First-principles data

HSE06 on r²SCAN geometries run on amorphous InGaZnO₄ quenched at 270 K/ps, O atom (bonded to 2 In and 2 Zn at 1.92 to 2.21 Å), defect-free, quenched sample 3 (remark: such values missed their lab check; a learned potential made the glass) finished: quadrupole coupling C_Q of ¹⁷O = 3.83 MHz